DFT results

According to LDA, the (010) surface of W2GeSi3 in Amm2 (9.1 Å film) (remark: doubtful: it includes the strain energy of another functional's geometry) has a surface energy γ of 2.51 J m⁻².